Calculated properties

## cubic Laves phase ZrW2(111), top layer a half layer of W, then Zr
r²SCAN results
WF: 3.00 eV

## MgGeP2 (I-42d), C on P's site
r2SCAN with HSE06 band edges results
emission FWHM at room temperature for electron capture in charge state 0: 0.33 eV